crystal  system  method  QTAIM charge of the reacting Hf atom at the transition state [e]  QTAIM charge of the reacting Cl atom at the transition state [e]
W (110), bare  reaction HfCpCl3 → Hf(C5H5)Cl2* + Cl* (HfCpCl3 = trichloro(cyclopentadienyl)hafnium) at a full inhibitor layer of acetylacetone (enol) (bound by Hacac → C5H7O2* + ½ H2; 2.7 per nm²), less one molecule per cell,, 1.48 nm² supercell  r2SCAN+rVV10  1.81  -0.67